Computed values

According to rSCAN, LaAlF6 in Fm-3m (-2% uniaxial strain along [110]) (remark: doubtful) has an orientationally averaged effective hole mass (harmonic average) of 5.720 m_e.

At the mBJ level, AuCuSr4Sb2 in #123 (remark: doubtful: the gap is so narrow that the bands may be inverted) shows an orientationally averaged effective hole mass (harmonic average) of 0.099 m_e.